Crystal & Space group & Case & Theory & Remark & Result \\
\hline
aqueous [CoCl(H2O)5]⁺ & - & octahedral, quartet & ωB97M-V/SMD//B3LYP-D4 with no outer waters & - & highest occupied molecular orbital (HOMO) energy -9.648 eV; lowest unoccupied molecular orbital (LUMO) energy (state may be diffuse) 0.433 eV; continuum-model energy of solvation -370.1 kJ mol⁻¹; dipole moment about the center of mass 12.44 D \\
SiCl(CH₃)₂* → SiClCH₃* + CH₃* on W(110) & - & - & RPBE//rev-vdW-DF2 & not checked against measurements & reaction energy at infinite separation of the adsorbed species -0.07 eV \\
non-crystalline In-Ga oxide of metal composition In:Ga = 3:1 & - & O atom (bonded to 3 In and 1 Ga at 1.85 to 2.34 Å), quenched, defect-free, sample ID 3 & HSE06 on r2SCAN geometries & such values missed their lab check; a learned potential made the glass & electric quadrupole coupling constant C_Q of the O-17 nucleus 2.83 MHz \\
non-crystalline In-Ga oxide of metal composition In:Ga = 1:5 & - & In atom (neighbours O at 2.05, 2.06, 2.11, 2.19 and 2.27 Å; nearest metal Ga at 3.24 Å; 4.85 Å from the defect) at an O vacancy holding two H (charge +1; as H2; the missing O was bonded to 1 In and 2 Ga; nearest metals Ga at 1.9 Å, Ga at 2.2 Å, In at 2.4 Å, Ga at 3.3 Å and Ga at 3.6 Å) & LAK on r2SCAN geometries & not checked against measurements; a learned potential made the glass; the isotropic part lacks core polarization; this form is never the stable one in HSE06 & isotropic hyperfine constant A$_{iso}$ of ¹¹⁵In 144 MHz; principal ¹¹⁵In hyperfine coupling constant of least magnitude 141 MHz; ¹¹⁵In A-tensor principal value (middle by absolute value) 142 MHz; largest-magnitude principal value of the ¹¹⁵In hyperfine tensor 148 MHz \\
gas-phase dissociative electron attachment e⁻ + InCl(NMe2) → In(NMe2) + Cl⁻ & - & - & B2GP-PLYP-D3(BJ)//ωB97X-D3(BJ) & not checked against measurements & minimum energy thermochemically required for the reaction at 0 K -1.15 eV \\
gaseous WSCl2 & - & name: dichlorosulfidotungsten & ωB97M-V without VV10//ωB97X-D3(BJ) & a ground state's spin is unsure & permanent electric dipole moment 0.06 D \\
monoclinic HfO$_2$($\bar{1}$11) hydroxylated to 2.3 bridged and 2.3 terminal OH groups/nm² & - & surface Hf atom (bonded to 6 O, and to O of the adsorbate; 1.7 Å below the adsorbate-free surface's top heavy atom) beside the adsorbed product of the step O-HfCl3* + H2O → O-HfCl2(OH)* + HCl (earlier: HfCl4 binds at O-H and loses Cl as HCl), adsorbate coverage of 0.76 per nm² & r2SCAN ΔSCF on r2SCAN+rVV10 geometries & its lab check passed, but had no case like this; its calibration, in a metal, may not carry over; the product may have lower forms; less sure for a transition metal in a compound & Hf 4f7/2 BE (vs. E$_{vac}$ of the adsorbate-free surface, one-point calibration to experiment) 21.41 eV \\
a 5-atom W cluster on bare wurtzite ZnO(10-10) & - & lowest flat-lying form & r2SCAN+rVV10 & the flat form isn't level & minimum W–W distance within the cluster 2.37 Å; shortest adsorbate–O(surface) distance 1.90 Å; total Bader charge of the cluster 1.92 e; Hirshfeld net spin population N↑ − N↓ of the cluster 1.5 μ_B; cluster/support interaction energy with the isolated cluster kept at its adsorbed geometry (positive for attraction) 11.79 eV \\
vacant O site near the interface of (001)-oriented monoclinic HfO$_2$ on amorphous SiO$_2$ & - & 6.2 Å deep in the a-SiO$_2$ layer measured from interface 1, bonded to 2 Si & DFT-r2SCAN & one site in one model; a metastable level in HSE06; the same calculation in HSE06 missed its lab check & defect level (+1/0) measured from the valence band edge of monoclinic HfO$_2$ 0.51 eV \\
ZrCp(NMe2)3 adsorbed on Ru(0001), with a quarter layer of O in hcp hollows (2×2) & - & coverage 0.99 per nm², intact & rev-vdW-DF2 & - & shortest Zr-O bond length between adsorbate and surface 2.21 Å \\
α-quartz SiO2 & P3221 & interstitial F next to interstitial F, charge -1, spin 1/2, about C1 symmetry, nucleus: Si with 2 F at 1.66 to 1.70 Å and 4 O at 1.68 to 1.85 Å, 1.85 Å from the atom with the most spin & r2SCAN on HSE06 geometries & this charge is never the stable one; HSE06, which gave the structure, may spread the hole too far; the isotropic part lacks core polarization & isotropic ²⁹Si hyperfine parameter A$_{iso}$ 17.5 MHz; axial component b of the ²⁹Si hyperfine tensor (A∥ = a + 2b) 0.18 MHz \\
HfZrO4 & Pc & C on O's site next to N on O's site, an ordered alloy, in its lowest form at each charge & DD-r2SCAN & not checked against measurements & charge-state +3 relaxation volume, Fermi level pinned to the valence band edge 7.6 Å³; Ω$_{rel}$ for q = +3 with E$_F$ at the conduction-band minimum 14.1 Å³; strain derivative of the defect formation energy, dE_f/dε, for biaxial tension in the (001) plane, q = +3, E$_F$ at the VBM -83 meV/%; strain coefficient of the formation energy for uniaxial stress along [100], tension positive, charge state q = +3, E$_F$ = VBM -122 meV/% \\
wurtzite AlN & P6$_3$mc, #186 & (O$_\text{N}$–V$_\text{Al}$) defect complex, charge 0, spin 1, about Cs symmetry, nucleus: Al with 4 N at 1.87 to 1.89 Å, 1.87 Å from the atom with the most spin, mean of 2 alike, the higher in isotropic coupling's size of 2 such & DD-PBE0 on HSE06 geometries & the isotropic part lacks core polarization & isotropic component of the aluminum-27 hyperfine interaction -13.9 MHz; ²⁷Al anisotropic hyperfine constant b (A∥ = a + 2b) 0.62 MHz \\
CuAu-ordered GaAlAs2 & P-4m2 & Ir on Al's site, an ordered alloy & DFT-r2SCAN & this charge state isn't settled & Bader charge on Ir for defect charge state q = 0 -0.26 e; Bader charge on Ir for defect charge state q = -1 -0.25 e \\
gas-phase dissociative ionization e⁻ + TaMeCl2 → TaMeCl⁺ + Cl + 2 e⁻ & - & - & ωB97M-V//ωB97X-D3(BJ) & not checked against measurements; a ground state's spin is unsure & minimum energy thermochemically required for the reaction at 0 K 12.12 eV \\
SiC & F$\bar{4}$3m, #216 & sessile Lomer edge dislocation, Burgers vector 1/2⟨110⟩, line along ⟨110⟩, glide plane (001), core structure: 5/7 ring, dipole array with cores 15 Å apart & dielectric-dependent r2SCAN hybrid on r2SCAN geometries & not checked against measurements; the crystal between the cell's cores is strongly sheared & mean line energy of the C and Si cores, including core and elastic contributions 2.570 eV/Å \\
dissociative electron attachment to gas-phase RuO$_2$I yielding I⁻ and RuO$_2$ & - & - & PBE0-D3(BJ)//ωB97X-D3(BJ) & not checked against measurements & minimum energy thermochemically required for the reaction at 0 K -0.61 eV \\
clean α-Al$_2$O$_3$(0001) surface with an adsorbed Zn_5 cluster & - & most stable three-dimensional or standing geometry & r2SCAN+rVV10 & - & minimum Zn–Zn distance within the cluster 2.47 Å; shortest adsorbate–O(surface) distance 2.07 Å; total Bader charge of the cluster 0.24 e; Hirshfeld net spin population N↑ − N↓ of the cluster 0.0 μ_B; cluster/support interaction energy with the isolated cluster kept at its adsorbed geometry (positive for attraction) 3.89 eV \\
C$_2$H$_2$* → CHC* + H* on Al/Rh-terminated RhAl(110) & - & - & optB88-vdW//rev-vdW-DF2 & the same calculation in rev-vdW-DF2 missed its lab check & E$_a$ from the adsorbed reactant 1.54 eV; transition-state energy relative to the gas-phase reactant -0.70 eV \\
reaction SiCl3I* → SiCl3* + I* on tetragonal WSi2(112) & - & - & non-spin-polarized r2SCAN+rVV10//rev-vdW-DF2 in VASP & the same calculation in rev-vdW-DF2 missed its lab check; these minima needn't be the lowest & activation barrier of the forward step, referenced to the local minimum just before the saddle point 0.416 eV; reverse barrier from the local minimum just after the transition state 2.151 eV \\
monoclinic Ga$_2$O$_3$ & - & oxygen vacancies, 1×10²⁰ cm⁻³ neutral defects on three-coordinate oxygen sites bonded to two octahedral gallium atoms & PBEsol (partly with r2SCAN force constants) + T-matrix and Boltzmann transport & the same calculation in r2SCAN missed its lab check; the longest shear waves are probably too slow; a lower structure may have been missed; this charge state may not be the stable one & defect contribution to the mean phonon scattering rate at 1 THz 15 ns⁻¹ \\
Ir(111)-(2×2) with 0.25 ML of O in fcc sites & - & surface Ir atom (bonded to H and 9 Ir; 1.2 Å below the adsorbate-free surface's top heavy atom) beside reacted CH2 (split into CH (on Ir and O) and H (on Ir)), adsorbate coverage of 0.98 per nm² & r2SCAN+rVV10 & other products may be lower & internuclear distance of the iridium-hydrogen bond 1.59 Å; shortest Ir–Ir bond 2.69 Å; d$_{max}$(Ir–Ir) 2.74 Å \\
bare Pt(111) slab & - & one impact of a neutral 14.3 eV Xe atom, target at 0 K, bombarded at 45° to the normal, line of incidence 0.70 and 1.57 Å from two Pt atoms in the top surface plane, when the incident particle experiences the largest force & r2SCAN+rVV10 on r2SCAN geometries & not checked against measurements; one trajectory, not a mean & potential energy relative to the slab at rest and the projectile at infinity 7.07 eV \\
gaseous W(iPr)F5⁻ & - & doublet, anion of: pentafluoro(isopropyl)tungsten & ωB97X-D3(BJ) & - & minimum Hirshfeld atomic spin population ρ$_s$(F) 0.00; most positive spin population of an individual fluorine atom from Hirshfeld analysis 0.07 \\
Mo((CH3)3CN)2 adsorbed on Mo(110) & - & - & RPBE//rev-vdW-DF2 & the same calculation in rev-vdW-DF2 missed its lab check; a ligand is bound by another atom than usual & formation energy relative to Mo(s), CH$_4$(g), NH$_3$(g) and H$_2$(g) 6.87 eV \\
amorphous In-Ga-Zn oxide (In:Ga:Zn = 5:1:3) & - & In atom (bonded to 5 O; 2.36 Å from the defect) at an O vacancy (charge +2; the missing O was bonded to 2 In and 2 Zn; nearest metals In at 2.4 Å, Zn at 2.5 Å, Zn at 2.5 Å, In at 2.7 Å and Zn at 3.0 Å) & LAK on r2SCAN geometries & such values missed their lab check, which had only other elements; a learned potential made the glass & ¹¹⁵In quadrupolar coupling constant C_Q 236 MHz \\
amorphous Si:H at 10 at.% H concentration (cell composition H$_{12}$Si$_{108}$) & - & one HF molecule, lowest-energy site in one cell, centered 2.64 Å from the nearest atom of the pristine glass, shortest contact H–Si 2.40 Å & r2SCAN+rVV10 & not checked against measurements; a learned potential made the glass; for the intact gas, which may also react with the glass & incorporation energy E$_{inc}$ (free-gas reference, negative means bound) -0.36 eV; ZPE term in the dissolution energy 0.04 eV \\
amorphous InGaZnO4 & - & Zn atom (bonded to 5 O; 2.69 Å from the defect) at interstitial H (charge +1; as a hydroxyl; nearest metals Ga at 2.4 Å, Zn at 2.5 Å, Zn at 2.7 Å, Zn at 2.8 Å and Ga at 3.0 Å) & LAK on r2SCAN geometries & such values missed their lab check; a learned potential made the glass & ⁶⁷Zn quadrupole coupling C_Q (eQV_zz/h) -17.3 MHz \\
RuAl & Pm$\bar{3}$m, #221 & under uniaxial tension along [111], all other stress components relaxed & DFT-r2SCAN & run without spin, though a magnetic state lies lower at the highest stress & ρv² of the slowest elastic wave at 10% elongation 56.2 GPa; ρv² of the slowest elastic wave at 12.5% elongation 40.2 GPa \\
O at the coincidence interface of Al(111) with Ti-terminated TiN(111) & - & most stable site, one solute atom per 0.90 nm², matched at 13:12 surface cells, rotated by 16.1°, TiN strained by -1.7% and -1.7% & DFT-r2SCAN & an idealized interface, with no sites tried inside the TiN & d$_{min}$(O-Al) at the O solute 1.84 Å; Voronoi volume of the O solute 10.5 Å³ \\
W_Co defect 4.3 Å beneath the Co/Si-terminated (100) surface of CoSi & - & - & BEEF-vdW on rescaled rev-vdW-DF2 geometries & the same calculation in rev-vdW-DF2 missed its lab check on pure metals; the clean slab may be magnetic & substitution energy of W for Co relative to solid W and ferromagnetic bulk Co 2.36 eV \\
amorphous In-Ga-Zn oxide (In:Ga:Zn = 3:1:2) & - & O atom (bonded to 3 In and 1 Zn; 2.76 Å from the defect) at interstitial H (charge -1; as H on metal; nearest metals In at 1.7 Å, Ga at 1.9 Å, Zn at 2.9 Å, Ga at 3.0 Å and Ga at 3.2 Å) & HSE06 on r2SCAN geometries & such values missed their lab check; a learned potential made the glass; usually not the lowest form at this charge & electric quadrupole coupling constant C_Q of the O-17 nucleus 4.27 MHz \\